DFT results

A neutral vacancy on the tin sublattice (V$_{Sn}$) (site 1 of 4) in ordered SnS$_{0.25}$Se$_{1.75}$ [Pm] (periodic cell with 24 atoms) was studied in r2SCAN+D3(BJ), where its mean outward shift of the defect site's first shell of neighbours equals -0.357 Å and its largest shift of a host atom equals 2.130 Å.
Within GGA-PBE, L10 AuCu [P4/mmm] is found to have a density of states within about 0.2 eV of the Fermi level of 0.296 states/eV per atom and a mean Fermi velocity of 9.385 10⁵ m/s.
the δ-AuSn (10$\bar{1}$0) surface [P6$_3$/mmc] (7.5-Å-thick slab) was studied in PBE+D3(BJ) (remark: doubtful: it includes the strain energy of another functional's geometry), where its surface energy equals 0.97 J/m².
the Si$_2$CGe (11$\bar{2}$0) surface [P3m1] (5.2-Å-thick slab) was studied in r²SCAN, where its work function equals 4.72 eV.
The (100) surface of PtNiSi2 [Pmn21] (3.5 Å film) was studied in rVV10 (remark: doubtful), where its density of states within about 0.2 eV of the Fermi level equals 0.628 states/eV per atom.
Zn substituting for Al (site 3 of 3) in Al3GaO6 [R3] (1 in 12) was studied in GGA-PBEsol, where its net spin moment of the cell equals 0.999 μB and its largest spin moment on one atom equals 0.116 μB.
Within GGA-PBE, a chromium substitutional on iron (Cr$_{Fe}$) in Co$_4$Al$_3$Fe [Im$\bar{3}$m] (substituted fraction x = 1/4) is found to have a lattice constant a of 5.700 Å, a mean distance from the doped site to its 8 nearest neighbours of 2.476 Å and a change in volume per atom of 0.042 %.
Within GGA-PBEsol, Y3GaAlN5 [Cm] is found to have a volume of 12.4 Å³ per atom.
A sheet of Mo3SeS5 was studied in HSE (remark: doubtful: it includes the strain energy of another functional's geometry), where its energy of mixing from MoSe2 and MoS2 as such sheets equals 0.091 meV/atom.
Within GGA-PBEsol, a sulfur substitutional on nitrogen (S$_{N}$) (next to 4 In, 1 Sc and 1 Y) in ordered YSc$_{0.5}$In$_{0.5}$N$_2$ [P4mm] (substituted fraction x = 1/16) is found to have a substitution energy of 0.39 eV.
Within GGA-PBEsol, Ca$_3$MgCdO$_5$ [Imm2] is found to have a mean electron effective mass of 0.37 electron masses.
Within LAK, a neutral vacancy on the carbon sublattice (V$_{C}$) (site 3 of 3) in Hf$_2$Ti$_2$C$_3$N [R3m] (32-atom supercell, elemental reference states) (remark: doubtful: it includes the strain energy of another functional's geometry) is found to have a formation energy of 1.83 eV.
The (11-20) surface of R8 Ge [R-3] (6.2 Å film, hydrogen-capped) was studied in GGA-PBEsol, where its calculated band gap equals 1.05 eV.
Within r²SCAN, BaGa$_3$Au$_2$ [P$\bar{3}$m1] is found to have a density of states within about 0.4 eV of the Fermi level of 0.416 states/eV per atom.
Within DFT-LDA, a two-dimensional structure of In$_3$Sb$_3$Se$_4$S$_2$Te$_3$ (remark: doubtful) is found to have an electron affinity of 5.27 eV.
A neutral vacancy on the silicon sublattice (V$_{Si}$) (next to 3 Co, 4 Ir and 6 Si) in IrCoSi$_2$ [P2$_1$] (32-atom supercell, elemental reference states) was studied in MACE-MPA-0 (machine-learned potential), where its formation energy equals 1.23 eV.
Within SevenNet-l3i5 (machine-learned potential), Li$_5$Bi [R32] (remark: without LO-TO splitting) is found to have a highest zone-center phonon frequency of 342 cm⁻¹.
normal spinel Mg$_2$SnO$_4$ [Fd$\bar{3}$m] was studied in GGA-PBEsol, where its calculated band gap equals 2.04 eV.
the AlCu (001) surface [Pmmn] (20.7-Å-thick slab) was studied in r²SCAN, where its work function equals 4.19 eV.
Within HSE06@PBE, a two-dimensional structure of ordered MoS$_{1.5}$Te$_{0.5}$ [Cm] (2-layer stack) is found to have a calculated smallest direct gap of 1.832 eV.
Within r²SCAN, the (110) surface of Ti2AuCu [P4mm] (4.5 Å film) is found to have a calculated band gap of 0.00 eV.
the WGeSi (110) surface [I4mm] (9.2-Å-thick slab) was studied in rev-vdW-DF2, where its density of states within about 0.2 eV of the Fermi level equals 0.617 states/eV per atom.
Sn$_3$Si$_5$GeC$_9$ [P31m] was studied in DFT-LDA, where its volume equals 11.9 Å³ per atom.
Within rVV10, a (101)-oriented film of CaCo$_2$As$_2$ (slab thickness of about 11 Å, indexed in the ordered cell, As atoms nearest the surface replaced with Ge) is found to have a work function of 4.53 eV.
ordered HgTe$_{0.5}$Se$_{0.5}$ [P$\bar{4}$m2] was studied in DFT-LDA, where its highest zone-centre vibration of the computed cell equals 168.7 cm⁻¹ and its energy of mixing from HgTe and HgSe in the F-43m structure equals 12.09 meV/atom.
SnCSi$_4$ [Cm] was studied in GGA-PBE (remark: doubtful: it includes the strain energy of another functional's geometry), where its formation energy equals 0.44 eV per atom.
Within RPBE, a two-dimensional structure of BN is found to have an electron affinity of 1.09 eV.
Within HSE06@PBE, a sheet of PbC2O4 [P-1] (1 layer) is found to have a calculated band gap of 4.60 eV.
Within vdW-DF-cx, the CuO (101) surface [P4$_2$/mmc] (10.1-Å-thick slab) is found to have a density of states within about 0.2 eV of the Fermi level of 0.602 states/eV per atom.
the orthorhombic Ca$_2$Sn (001) surface (19.2-Å-thick slab) was studied in rev-vdW-DF2 (remark: doubtful: it includes the strain energy of another functional's geometry), where its surface energy equals 1.06 J/m².
Within rev-vdW-DF2, a two-dimensional structure of Pb$_3$SnO$_4$ [Pmm2] (2-layer stack) (remark: doubtful) is found to have an ionization potential of 4.91 eV.
Within GGA-PBEsol, hcp Ni [P6$_3$/mmc] is found to have a lattice constant a of 2.447 Å, a lattice constant c of 4.014 Å, a density of 9.363 g/cm³, a mean distance to the nearest neighbour of 2.447 Å and a shortest distance between two atoms of 2.447 Å. Measurements on it find a = 2.495, c = 4.048 Å (hcp, 298 K). Measurements on Ni (Fm-3m) find a density of 8.902 g/cm³ (99.95% pure).